interstitial H at the (112)[1-10] symmetric tilt grain boundary in C11b MoSi2 (one solute atom per 0.82 nm²) was studied in r²SCAN (remark: not checked against measurements), where its Rice-Wang embrittlement energy per solute atom, signed negative for embrittlers and positive for cohesion enhancers, solute at its lowest-energy site on either fracture surface equals -0.52 eV, its segregation-induced change in ideal work of fracture per unit area, solute at its most stable site on either fracture surface equals -0.10 J/m2 and its segregation energy at the free surface for the solute in its preferred site on either fracture surface, zero at an interstitial site in bulk MoSi2 (negative = segregates) equals -1.47 eV.
Within r²SCAN, gallium impurity at the CSL Σ5 (210)[001] symmetric tilt boundary in fcc aluminum (one solute atom per 0.89 nm²) (remark: only its sign was checked against measurements) is found to have a Rice-Wang embrittlement energy per solute atom, signed negative for embrittlers and positive for cohesion enhancers, solute at its lowest-energy site on either fracture surface of -0.27 eV and a segregation-induced change in ideal work of fracture per unit area, solute at its most stable site on either fracture surface of -0.05 J/m2.
Al substituting for Si at the coincidence interface of C54 TiSi2(001) with Ru(0001) (one solute atom per 0.79 nm², matched at 1:3 surface cells, rotated by 29.9°, Ru strained by 2% and 1.4%, with a the shortest axis and c the longest) was studied in GGA-PBEsol (remark: the same calculation in r2SCAN missed its lab check; an idealized interface, with no sites tried inside the Ru; the conductor would break within itself first), where its Rice-Wang change in work of separation per solute atom, solute on the TiSi2 fracture surface (negative if embrittling) equals -0.49 eV.
Mg at the Cu/TiN coincidence phase boundary with (111) planes facing each other and N-terminated TiN (one solute atom per 0.66 nm², matched at 4:3 surface cells, rotated by 30°, TiN strained by -2.4% and -2.4%) was studied in r²SCAN (remark: this method missed its lab check; an idealized interface, with no sites tried inside the TiN; the two sides sheared, so it depends on the coverage), where its ΔW_sep per solute atom (Rice-Wang), solute on the Cu fracture surface, negative for embrittlement equals 0.51 eV and its ΔW_sep (solute on the Cu fracture surface) equals 0.12 J/m2.
O solute atom at a CSL interface of Rh(111) and Ti(0001) (one solute atom per 1.00 nm², matched at 16:13 surface cells, rotated by 13.9°, Ti strained by 1.6% and 1.6%) was studied in RPBE (remark: the same calculation in r2SCAN missed its lab check; an idealized interface, with no sites tried inside the Ti; a lower structure may exist; the conductor would break within itself first), where its ΔW_sep per solute atom (Rice-Wang), solute on the Rh fracture surface, negative for embrittlement equals 2.21 eV.
Within RPBE, P at the Σ11 (113)[1-10] symmetric tilt grain boundary of fcc Rh (one solute atom per 0.84 nm²) (remark: only its sign in r2SCAN was checked against measurements) is found to have a Rice-Wang embrittlement energy per solute atom, signed negative for embrittlers and positive for cohesion enhancers, solute at its lowest-energy site on either fracture surface of -1.48 eV.
Within r²SCAN, Cu at the Σ17 (530)[001] symmetric tilt grain boundary in bcc Mo (one solute atom per 0.87 nm²) (remark: only its sign was checked against measurements) is found to have a Rice-Wang embrittlement energy per solute atom, signed negative for embrittlers and positive for cohesion enhancers, solute at its lowest-energy site on either fracture surface of -0.73 eV and a segregation-induced change in ideal work of fracture per unit area, solute at its most stable site on either fracture surface of -0.13 J/m2.
Within RPBE, Co at the coincidence interface of Ir(111) with Ti-terminated TiN(111) (one solute atom per 1.02 nm², matched at 16:13 surface cells, rotated by 13.9°, TiN strained by 0.8% and 0.8%) (remark: the same calculation in r2SCAN missed its lab check; an idealized interface, with no sites tried inside the TiN; the conductor would break within itself first) is found to have a ΔW_sep per solute atom (Rice-Wang), solute on the Ir fracture surface, negative for embrittlement of -0.09 eV.
Cl replacing Si at the Σ5 (210) symmetric tilt boundary about [001] in fluorite-structured NiSi2 (one solute atom per 1.30 nm²) was studied in GGA-PBEsol (remark: not checked against measurements; the cut leaves faces that lie above the crystal's plain ones), where its ΔW_sep per solute atom (Rice-Wang), as-cleaved solute site, negative for embrittlement equals -1.63 eV.
Within RPBE, Te at the fcc Cu Σ9 (221)[1-10] symmetric tilt GB (one solute atom per 0.77 nm²) (remark: only its sign in r2SCAN was checked against measurements) is found to have a Rice-Wang embrittlement energy per solute atom, signed negative for embrittlers and positive for cohesion enhancers, solute at its lowest-energy site on either fracture surface of -2.17 eV.
N at the coincidence interface of Rh(111) with N-terminated TiN(111) (one solute atom per 1.00 nm², matched at 16:13 surface cells, rotated by 13.9°, TiN strained by -0.4% and -0.4%) was studied in GGA-PBEsol (remark: the same calculation in r2SCAN missed its lab check; an idealized interface, with no sites tried inside the TiN), where its Rice-Wang change in work of separation per solute atom, solute on the TiN fracture surface (negative if embrittling) equals -1.10 eV.
Within GGA-PBEsol, Al solute at the (21-31) twin boundary in hexagonal close-packed Ru (one solute atom per 0.93 nm²) (remark: only its sign in r2SCAN was checked against measurements) is found to have a Rice-Wang embrittlement energy per solute atom, signed negative for embrittlers and positive for cohesion enhancers, solute at its lowest-energy site on either fracture surface of -0.95 eV.
the As_Si substitutional defect at the coincidence-site-lattice interface of Si-terminated CoSi2(111) and Ru(0001) (one solute atom per 0.86 nm², matched at 7:13 surface cells, rotated by 5.2°, Ru strained by 2% and 2%) was studied in GGA-PBEsol (remark: the same calculation in r2SCAN missed its lab check; an idealized interface, with no sites tried inside the Ru; the conductor would break within itself first), where its ΔW_sep per solute atom (Rice-Wang), solute on the Ru fracture surface, negative for embrittlement equals -1.03 eV.
Within RPBE, O at the coincidence heterointerface of Ir(111) on Si-terminated 3C-SiC(111) (one solute atom per 0.77 nm², matched at 4:3 surface cells, rotated by 30°, SiC strained by 1.9% and 1.9%) (remark: the same calculation in r2SCAN missed its lab check; an idealized interface, with no sites tried inside the SiC; the conductor would break within itself first) is found to have a ΔW_sep per solute atom (Rice-Wang), solute on the Ir fracture surface, negative for embrittlement of -1.34 eV.
Si substituting for Al at the coincidence interface of Al3Sc(111) with Ta-terminated WC-type TaN(0001) (one solute atom per 0.87 nm², matched at 1:4 surface cells, rotated by 0°, TaN strained by -1.6% and -1.6%) was studied in r²SCAN (remark: this method missed its lab check; an idealized interface, with no sites tried inside the TaN; the host has moments that may be an artifact; the conductor would break within itself first), where its Rice-Wang change in work of separation per solute atom, solute on the TaN fracture surface (negative if embrittling) equals 0.34 eV and its change in Griffith work of interfacial separation due to the solute, per unit area, solute on the TaN free surface after cleavage equals 0.06 J/m2.
Within r²SCAN, Sb replacing Si at the coincidence-lattice interface between Si-terminated CoSi2(111) and β-Si3N4(0001) (one solute atom per 0.49 nm², matched at 4:1 surface cells, rotated by 0°, Si3N4 strained by -1.2% and -1.2%) (remark: this method missed its lab check; an idealized interface, with no sites tried inside the Si3N4; the fracture surfaces are metastable) is found to have a Rice-Wang change in work of separation per solute atom, solute on the CoSi2 fracture surface (negative if embrittling) of -2.18 eV and a change in Griffith work of interfacial separation due to the solute, per unit area, solute on the CoSi2 free surface after cleavage of -0.71 J/m2.
Within RPBE, H at the fcc Ir Σ9 (221)[1-10] symmetric tilt GB (one solute atom per 0.89 nm²) (remark: only its sign in r2SCAN was checked against measurements) is found to have a ΔW_sep per solute atom (Rice-Wang), as-cleaved solute site, negative for embrittlement of -0.75 eV.
Within r²SCAN, S substituting for Al at the metastable form of the coincidence interface of Al-terminated θ-CuAl2(001) with Ta-terminated WC-type TaN(0001) (one solute atom per 1.08 nm², matched at 3:15 surface cells, rotated by 15°, TaN strained by 0.1% and -3.7%) (remark: this method missed its lab check; an idealized interface, with no sites tried inside the TaN; the clean interface may be only metastable; the fracture surfaces are metastable; the host has moments that may be an artifact; the conductor would break within itself first) is found to have a Rice-Wang change in work of separation per solute atom, solute on the CuAl2 fracture surface (negative if embrittling) of -2.53 eV and a change in Griffith work of interfacial separation due to the solute, per unit area, solute on the CuAl2 free surface after cleavage of -0.38 J/m2.
S substituting for Cu at the coincidence interface of Al-terminated θ-CuAl2(001) with Ti(0001) (one solute atom per 1.08 nm², matched at 3:15 surface cells, rotated by 15°, Ti strained by 0.1% and -3.6%) was studied in r²SCAN (remark: this method missed its lab check; an idealized interface, with no sites tried inside the Ti; the partner has distorted; the host has moments that may be an artifact; the interface was relaxed in a higher electronic state; the conductor would break within itself first), where its ΔW_sep per solute atom (Rice-Wang), solute on the Ti fracture surface, negative for embrittlement equals -1.62 eV and its ΔW_sep (solute on the Ti fracture surface) equals -0.24 J/m2.
interstitial O at the coincidence interface of tetragonal MoSi2(110) with bcc Ta(110) (one solute atom per 1.06 nm², matched at 3:7 surface cells, rotated by 24.7°, Ta strained by 1.4% and -3.1%) was studied in r²SCAN (remark: this method missed its lab check; an idealized interface, with no sites tried inside the Ta; the conductor would break within itself first), where its ΔW_sep per solute atom (Rice-Wang), solute on the Ta fracture surface, negative for embrittlement equals -1.29 eV and its ΔW_sep (solute on the Ta fracture surface) equals -0.19 J/m2.
Ti segregated to the coincidence interface between Mo(110) and N-terminated wurtzite AlN(000-1) (one solute atom per 0.84 nm², matched at 6:5 surface cells, rotated by 19.5°, AlN strained by 1.4% and -0.6%) was studied in r²SCAN (remark: this method missed its lab check; an idealized interface, with no sites tried inside the AlN), where its ΔW_sep per solute atom (Rice-Wang), solute on the Mo fracture surface, negative for embrittlement equals 0.53 eV and its ΔW_sep (solute on the Mo fracture surface) equals 0.10 J/m2.
Within r²SCAN, N at the coincidence interface of Ru(0001) with N-terminated TiN(111) (one solute atom per 1.01 nm², matched at 16:13 surface cells, rotated by 13.9°, TiN strained by 0.3% and 0.3%) (remark: this method missed its lab check; an idealized interface, with no sites tried inside the TiN) is found to have a Rice-Wang change in work of separation per solute atom, solute on the TiN fracture surface (negative if embrittling) of -0.44 eV and a change in Griffith work of interfacial separation due to the solute, per unit area, solute on the TiN free surface after cleavage of -0.07 J/m2.
Mo at the coincidence interface of Ru(0001) with Si-terminated 3C-SiC(111) (one solute atom per 0.76 nm², matched at 4:3 surface cells, rotated by 30°, SiC strained by 1.4% and 1.4%) was studied in RPBE (remark: the same calculation in r2SCAN missed its lab check; an idealized interface, with no sites tried inside the SiC; includes a transfer of charge that parted faces wouldn't have), where its Rice-Wang change in work of separation per solute atom, solute on the SiC fracture surface (negative if embrittling) equals 1.68 eV.
Within r²SCAN, W at the coincidence interface between Ru(0001) and β-Si3N4(0001) (one solute atom per 1.58 nm², matched at 25:3 surface cells, rotated by 30°, Si3N4 strained by 2.6% and 2.6%) (remark: this method missed its lab check; an idealized interface, with no sites tried inside the Si3N4; may not be fully relaxed) is found to have a ΔW_sep per solute atom (Rice-Wang), solute on the Ru fracture surface, negative for embrittlement of 0.06 eV and a ΔW_sep (solute on the Ru fracture surface) of 0.01 J/m2.
Within r²SCAN, Cl segregant at the O-terminated Ir(111)/SiO2(0001) coincidence interface (SiO2 as α-quartz) (one solute atom per 0.83 nm², matched at 13:4 surface cells, rotated by 13.9°, SiO2 strained by -0.4% and -0.4%) (remark: this method missed its lab check; an idealized interface, with no sites tried inside the SiO2; the partner has distorted; the fracture surfaces are metastable; the bare oxygen-rich face may have a lower form) is found to have a ΔW_sep per solute atom (Rice-Wang), solute on the Ir fracture surface, negative for embrittlement of -1.96 eV and a ΔW_sep (solute on the Ir fracture surface) of -0.38 J/m2.
the Cu(111)/double-layer graphene coincidence interface containing Zr (one solute atom per 0.66 nm², matched at 12:13 surface cells, rotated by 16.1°, graphene strained by -1.5% and -1.5%) was studied in rev-vdW-DF2 (remark: the same calculation in r2SCAN missed its lab check; an idealized interface, with no sites tried inside the graphene), where its change in work of separation per solute atom (Rice-Wang model, solute left on the graphene surface, negative for embrittlement) equals 4.88 eV.
Within RPBE, Mn substituting for Sc at the Σ5 (310)[001] symmetric tilt grain boundary in L1_2-Al3Sc (one solute atom per 1.06 nm²) (remark: not checked against measurements) is found to have a ΔW_sep per solute atom (Rice-Wang), as-cleaved solute site, negative for embrittlement of 0.19 eV.
Within r²SCAN, P substituting for Al at the Σ5 (310)[001] symmetric tilt grain boundary in CsCl-type RhAl (one solute atom per 0.84 nm²) (remark: not checked against measurements) is found to have a Rice-Wang embrittlement energy per solute atom, signed negative for embrittlers and positive for cohesion enhancers, solute at its lowest-energy site on either fracture surface of -1.17 eV, a segregation-induced change in ideal work of fracture per unit area, solute at its most stable site on either fracture surface of -0.22 J/m2 and an E_seg^FS (substitutional in bulk RhAl → lowest-energy site on either fracture surface, negative = bound) of -2.83 eV.
Within GGA-PBEsol, H at the Ir(111)/bcc Ta(110) coincidence interface (one solute atom per 0.77 nm², matched at 6:5 surface cells, rotated by 19.5°, Ta strained by 0.8% and -1.3%) (remark: the same calculation in r2SCAN missed its lab check; an idealized interface, with no sites tried inside the Ta; the conductor would break within itself first) is found to have a ΔW_sep per solute atom (Rice-Wang), solute on the Ir fracture surface, negative for embrittlement of -0.24 eV.
Within RPBE, Cl occupying Ru sites at the coincidence-lattice interface of RuAl(110) against Ti-terminated TiN(111) (one solute atom per 1.64 nm², matched at 13:21 surface cells, rotated by 11.3°, TiN strained by 1.7% and -1.2%) (remark: the same calculation in r2SCAN missed its lab check; an idealized interface, with no sites tried inside the TiN; the conductor would break within itself first) is found to have a Rice-Wang change in work of separation per solute atom, solute on the TiN fracture surface (negative if embrittling) of -4.46 eV.
Within GGA-PBEsol, Mn substituting for Al at the metastable form of the coincidence interface of RuAl(110) with O-terminated α-quartz SiO2(0001) (one solute atom per 1.26 nm², matched at 10:6 surface cells, rotated by 0°, SiO2 strained by 1.1% and -1%) (remark: the same calculation in r2SCAN missed its lab check; an idealized interface, with no sites tried inside the SiO2; the partner has distorted; the clean interface may be only metastable; the interface was relaxed in a higher electronic state; the conductor would break within itself first; the fracture surfaces are metastable; the bare oxygen-rich face may have a lower form) is found to have a Rice-Wang change in work of separation per solute atom, solute on the RuAl fracture surface (negative if embrittling) of 0.06 eV.
Within GGA-PBEsol, the S_Si substitutional defect at the coincidence-site-lattice interface of Si-terminated CoSi2(111) and Ti(0001) (one solute atom per 0.86 nm², matched at 7:12 surface cells, rotated by 10.9°, Ti strained by -2.2% and -2.2%) (remark: the same calculation in r2SCAN missed its lab check; an idealized interface, with no sites tried inside the Ti; the partner has distorted; the fracture surfaces are metastable; the interface was relaxed in a higher electronic state; the conductor would break within itself first) is found to have a ΔW_sep per solute atom (Rice-Wang), solute on the Ti fracture surface, negative for embrittlement of -1.05 eV.